| crystal | space group | case | theory | remark | result |
|---|---|---|---|---|---|
| orthorhombic Sc₆Cu₅Zn | Cmmm, #65 | - | GGA-PBEsol | - | DOS within ~0.4 eV of EF 0.848 states/eV per atom |
| Hf3Zr2Ge3 | P63/mcm | Ga substituting for Ge, 1 in 12 | GGA-PBEsol | - | DOS within ~0.4 eV of EF 0.500 states/eV per atom |
| trigonal Ga₆Al₂N₇P | P3m1, #156 | substitutional arsenic on the nitrogen site (AsN) (site 3 of 7), 14.3% As substitution | r2SCAN+SOC | - | DOS within ~0.4 eV of EF 0.067 states/eV per atom |
| tetragonal Sc₂Rh₅ZnB₂ | P4/mbm, #127 | - | r²SCAN | - | DOS within ~0.4 eV of EF 0.353 states/eV per atom |
| Zr3AgZn2 | P4/mmm | neutral Zr vacancy (8-fold site), 24-atom cell | GGA-PBEsol | - | DOS within ~0.4 eV of EF 0.906 states/eV per atom |
| orthorhombic Ta₅Ru₆Cu | Immm, #71 | - | r2SCAN+D3(BJ)+SOC | - | DOS within ~0.4 eV of EF 0.697 states/eV per atom |
| HfTa2SnSe8 | P2/m | - | MS1 | - | DOS within ~0.4 eV of EF 0.230 states/eV per atom |
| rhombohedral ordered InP₀.₂₅As₀.₇₅ | R3̄m, #166 | neutral arsenic vacancy defect (VAs) (site 2 of 2), cell size N_atoms = 32 | r²SCAN | doubtful | DOS within ~0.4 eV of EF 0.352 states/eV per atom |
| InGeGaTe3 | P3m1 | - | HSEsol | - | DOS within ~0.4 eV of EF 0.333 states/eV per atom |
| FeNi6Ga | P4/mmm | - | GAM | - | DOS within ~0.4 eV of EF 0.793 states/eV per atom; spin polarization ratio near the Fermi energy -53.04 %; largest local magnetic moment (spin contribution) 3.087 μB |
| trigonal TaW₃SSe₇ | P3m1, #156 | neutral tantalum antisite on the tungsten site (TaW) (site 1 of 3), cell size N_atoms = 36 | r2SCAN+SOC | - | DOS within ~0.4 eV of EF 0.273 states/eV per atom |
| moncheite (platinum ditelluride) | - | substitutional tin on the tellurium site (SnTe), 1 of 18 replaced | r2SCAN+D3(BJ)-ATM | - | DOS within ~0.4 eV of EF 0.316 states/eV per atom |